Computed values

Ca2Pd3Ag (space group R-3m), neutral Ag vacancy, 24-atom cell by DFT-r2SCAN -> near-Fermi-level density of states (DOS, window half-width ≈ 0.4 eV) 0.410 states/eV per atom
gamma-TiCu, Mn_Ti center, on 1 of 16 sublattice sites by DFT-r2SCAN -> near-Fermi-level density of states (DOS, window half-width ≈ 0.4 eV) 0.581 states/eV per atom, spin polarization P close to the Fermi level 7.03 %, net μ_spin per cell 2.151 μ_B, highest spin magnetic moment among all atomic sites 3.725 μ_B
palladium gold selenide (Pd₂AuSe₃) (space group P-3m1, trigonal) by rev-vdW-DF2 -> near-Fermi-level density of states (DOS, window half-width ≈ 0.4 eV) 0.366 states/eV per atom
intermetallic CaPtPdAl₂ (space group P4/nmm, tetragonal), V_Al⁰ center (5-fold site), calculated in a cell of 30 atoms by SOGGA -> near-Fermi-level density of states (DOS, window half-width ≈ 0.4 eV) 0.450 states/eV per atom
hafnium indium nitride (Hf₃InN) (space group Cmcm, orthorhombic), Sn_In center, on 1 of 6 sublattice sites by DFT-r2SCAN -> near-Fermi-level density of states (DOS, window half-width ≈ 0.4 eV) 0.452 states/eV per atom
Zr2Sn (space group P4/nmm), Bi substituting for Sn, 1 in 8 by DFT-r2SCAN -> near-Fermi-level density of states (DOS, window half-width ≈ 0.4 eV) 0.752 states/eV per atom
Ta2Fe3Ga (space group P63/mmc), Al substituting for Ga, 1 in 6 by DFT-r2SCAN -> near-Fermi-level density of states (DOS, window half-width ≈ 0.4 eV) 0.672 states/eV per atom, spin polarization P close to the Fermi level 46.63 %, net μ_spin per cell 30.71 μ_B, highest spin magnetic moment among all atomic sites 2.074 μ_B
intermetallic Nb₁₃Au₃ (space group Amm2, orthorhombic), Au_Nb⁰ center (site 2 of 7), calculated in a cell of 32 atoms by r2SCAN+SOC -> near-Fermi-level density of states (DOS, window half-width ≈ 0.4 eV) 0.811 states/eV per atom
intermetallic RhPtCuAl (space group F-43m, cubic), Ga_Pt center, on 1 of 8 sublattice sites by TM -> near-Fermi-level density of states (DOS, window half-width ≈ 0.4 eV) 0.301 states/eV per atom
intermetallic MgTi₅Ni₆ (space group C2/m, monoclinic), V_Ti⁰ center (site 1 of 3), calculated in a cell of 24 atoms by DFT-r2SCAN -> near-Fermi-level density of states (DOS, window half-width ≈ 0.4 eV) 0.820 states/eV per atom
Hf₃S₄Te₂ (space group P-3m1, trigonal), Hᵢ⁰ center, calculated in a cell of 36 atoms by N12 -> near-Fermi-level density of states (DOS, window half-width ≈ 0.4 eV) 0.264 states/eV per atom
gamma-molybdenum monocarbide, Pd_Mo center, on 1 of 18 sublattice sites by AM05 -> near-Fermi-level density of states (DOS, window half-width ≈ 0.4 eV) 0.293 states/eV per atom
tantalum titanium carbide (Ta₅Ti₃C₈) (space group R3m, rhombohedral) by BLYP -> near-Fermi-level density of states (DOS, window half-width ≈ 0.4 eV) 0.301 states/eV per atom
A15 Cr₃Rh (space group Pm-3n, cubic) by DFT-HSE06 -> near-Fermi-level density of states (DOS, window half-width ≈ 0.4 eV) 0.940 states/eV per atom
Hf₆C₃N₂O (space group P-1, triclinic) by DFT-HSE06 -> near-Fermi-level density of states (DOS, window half-width ≈ 0.4 eV) 0.190 states/eV per atom
intermetallic MgAg₃Ga₃ (space group R-3, rhombohedral), Mgᵢ⁰ center, calculated in a cell of 28 atoms by DFT (LDA) -> near-Fermi-level density of states (DOS, window half-width ≈ 0.4 eV) 0.251 states/eV per atom